Crystal	System	Functional	Energy of cleavage [J/m^2]
orthorhombic TlI	free-standing 2D crystal, 2 layers	DFT-LDA	0.39